Q: What does r2SCAN+rVV10 give for fcc Al(111) grown on hexagonal perovskite Ba5Ta4O15(0001) (remark: this method failed a lab check: work of separation)?
A: The work of separation is 0.540 J m⁻².

Task: estimate the r2SCAN+rVV10 result for hexagonal NbN(10-10) grown on hexagonal InN(11-20) (remark: this method failed a lab check: work of separation).
Answer: work of separation 1.31 J m⁻²